DFT results

tetragonal NiBi$_2$O$_6$ (#136), no spin; r2SCAN (remark: doubtful); energy relative to the ferromagnetic start 676.1 meV per Ni atom
orthorhombic Pt$_5$Ni$_3$ (#65), no spin; r2SCAN (remark: doubtful: it includes the strain energy of another functional's geometry); energy relative to the ferromagnetic start 117.4 meV per Ni atom
tetragonal MgPt$_2$Ni (#123), spins alternating (001) planes; LDA (remark: doubtful: it includes the strain energy of another functional's geometry); energy relative to the ferromagnetic start 0.01 meV per Ni atom
Ni2Pd8Ga (C2/m), no spin; r2SCAN (remark: doubtful: it includes the strain energy of another functional's geometry); energy relative to the ferromagnetic start 265.4 meV per Ni atom